DFT results

## Na1 Pb2 S4 Sb1 in #8
r2SCAN with spin-orbit coupling results
CB-edge spin splitting Δc from r2SCAN: 145 meV
fraction of the valence-band-edge spin texture along a single axis (r2SCAN): 76 %
valence-band-edge spin splitting calculated with r²SCAN: 15 meV
valence-band-edge Rashba constant calculated with r²SCAN: 0.47 eV Å
valley splitting energy at the top of the valence band with the r2SCAN meta-GGA: 0.000 meV